First-principles data

## α-quartz SiO2(10-10) with 7.6 vicinal silanols per nm², etch step (*O)SiF3 + HF(g) + H2O(g) → *OH + H2O(g) + SiF4(g) (HF breaking the last Si-O back bond, with H2O as the proton's relay; once the site has reacted with 2 HF), 1.31 nm² cell
r²SCAN+rVV10 results
remark: the saddle covers only a later part of the step
vibrational zero-point correction to ΔE‡ with respect to the pre-reaction adsorption complex: 0.01 eV
ZPE(TS) − ZPE(separated reactants): 0.17 eV